Q: What does r2SCAN+rVV10 give for the reaction Na-O + H2 → Na-H + H-O of one molecule with one Na-O bond in Na2Si2O5 in the amorphous state (at one 2.34 Å bond picked for a low transition state and for a low product, with the attacked Na bonded to 4 O, and the leaving O to 1 Si and 3 Na at angles of 101°, 104° and 135° to the bond, in the product) (remark: a learned potential made the glass; other bonds change too; the attacked bond doesn't fully break)?
A: The Bader effective charge of the Na being attacked is 0.88 e, the Bader effective charge of the departing O atom is -1.51 e, the q_Bader(attacking H of the molecule) is -0.78 e and the Bader charge of the transferred hydrogen is 0.65 e.